[ωB97M-V/SMD//B3LYP-D4] second transition state in the aqueous cleavage of the Ga-O bond of Ga(OH)2(H2O)-OIn(OH)2(H2O) (a cluster model of an oxide of In, Ga, Zn or Sn, such as IGZO or ITO) by F⁻, 3 further explicit waters, etchant at 1 mol/L, a path on which the metal first binds the new group; at this point: Ga-O breaks: Wiberg index of the scissile Ga–O bond to the leaving group = 0.07
[ωB97M-V/SMD//B3LYP-D4] aqueous Ga(OH)2(H2O)-OGa(OH)2(H2O), before any attack on the bond shown by the dash: Wiberg index of the scissile Ga–O bond to the leaving group = 0.45, IAO net charge q(Ga) of the central atom = 1.41 e, IAO charge on the leaving O = -0.82 e, HOMO level = -10.924 eV, LUMO level (possibly a diffuse orbital) = 0.273 eV